First-principles data

Calculations on K6Mn2O7 (space group P21/c) with DFT-r2SCAN yield a magnetic moment of 0.00 μB/atom.

With DFT (LDA), we obtain for ZnMn3Te4 (space group P-3m1) a magnetic moment of 1.44 μB/atom.

With DFT (LDA), we obtain for InAl2Bi3 (space group P3m1) a density of states within about 0.2 eV of the Fermi energy of 0.505 states/eV per atom.

Calculations on WMoCo6 (space group P-6m2) (ε_biax = -0.5% in the (0001) plane) with PET-OMat-S (machine-learned potential) yield a volume of 11.4 Å3/atom.

Calculations on monoclinic aluminum niobate (space group C2/m) (ε_biax = -3% in the (001) plane) with r²SCAN+rVV10 yield a volume of 11.2 Å3/atom.

Calculations on rhombohedral barium titanate (space group R3m) (ε_biax = +1.6% in the (10-10) plane) with SCAN yield an electron effective mass of 1.11 m_e. In the lab, BaTiO3 (P4mm) shows an electron mass of 6.5 m_e (n-type).

With DFT-PBE, we obtain for NbPbSi2Ge4 (space group Pm) a density of states within about 0.4 eV of the Fermi energy of 0.409 states/eV per atom.

Calculations on a 2D sheet of InSbTe3 with BLYP (remark: doubtful: it includes the strain energy of another functional's geometry) yield a formation enthalpy of -0.16 eV atom⁻¹.

With DFT-PBEsol, we obtain for Al4O5 (space group Cmcm) (P = 5 GPa) an a of 2.977 Å, a lattice parameter b of 10.02 Å, a c of 11.98 Å, a D_calc of 3.494 g/cm3, an average distance from each atom to its closest neighbor of 1.812 Å and a smallest first-neighbour distance of aluminum of 1.752 Å.

Calculations on GeHf2O6 (space group C222) with DFT-PBE yield an electron effective mass of 0.65 m_e.

With DFT-r2SCAN, we obtain for a 2D sheet of Hf2Te2P a work function Φ of 4.97 eV.

Calculations on Sr2HgB2O6 (space group R-3m) (under biaxial strain of -3% in the (0001) plane, other dimensions fixed) with WC yield a computed lowest direct band-gap energy E_dir of 1.606 eV.

Calculations on barium chloride (space group Pnma) (under biaxial strain of -3.6% in the (001) plane, other dimensions fixed) with GLLB-SC yield a computed VBM–CBM gap of 8.13 eV.

Calculations on tin(IV) fluoride (space group I4/mmm) (P = 2 GPa) with r²SCAN+D3(BJ) yield an electron effective mass of 0.54 m_e.

Calculations on GaAl2N3 (space group P63mc) with DFT-PBEsol yield an a of 3.136 Å, a c of 15.18 Å, a D_calc of 4.258 g/cm3 and an average distance from each atom to its closest neighbor of 1.905 Å.

With HSE06@PBE, we obtain for a 2D sheet of WSeTe (biaxial in-plane strain ε = -1.2%) a computed lowest direct band-gap energy E_dir of 1.794 eV.